Crystal	Symmetry	Case	Functional	Volume [Å³/atom]
MnCo2Ga3	P4/mmm, No. 123	biaxially strained by -1.2% in the (110) plane	HSE06 hybrid DFT	13